DFT results

When SnGeSTe (Pmn21) is calculated with LDA, the G_VRH is 17.76 GPa, the polycrystalline Young's modulus (Hill) is 45.07 GPa, the highest Γ-point phonon frequency of the simulation cell is 254.0 cm⁻¹ and the Hill-averaged Poisson ratio is 0.269.
We ran SevenNet-0 (machine-learned potential) on orthorhombic CuBiTe (Pmn2_1, orthorhombic) (remark: doubtful: it relaxed to a cell whose proportions differ from the given one's by over 8%) and found that its V/N is 25.6 Å³ per atom.
We ran r2SCAN on tetragonal ordered AlAs0.25Sb0.75 (I-42m, tetragonal) and found that its calculated band gap is 1.42 eV.
When BaCdCuAs2 (I-4m2) is calculated with PET-OMAD-S (machine-learned potential), the V/N is 22.6 Å³ per atom.
When L12 Ni3Si (+2% uniaxial strain along [110], other dimensions held) is calculated with r2SCAN, the ⟨d_NN⟩ is 2.450 Å, the d_min(Ni–first shell) is 2.450 Å and the maximum first-shell bond length around nickel is 2.499 Å.
When trigonal Hg2ZnSe3 (P3m1, trigonal) is calculated with CHGNet 0.3.0 (machine-learned potential) (remark: without LO-TO splitting), the ω_max(Γ) is 164 cm⁻¹.
When CoAsTe (Pmn21) is calculated with PBEsol, the K_0 is 125 GPa.
We ran OFR2 on monoclinic MoTeS4 (P2/m, monoclinic) (+2% biaxial strain in the (100) plane) and found that its density of states within about 0.2 eV of the Fermi energy is 0.221 states/eV per atom, its degree of spin polarisation around E_F is 99.01 % and its largest local magnetic moment (spin contribution) is 1.816 Bohr magnetons.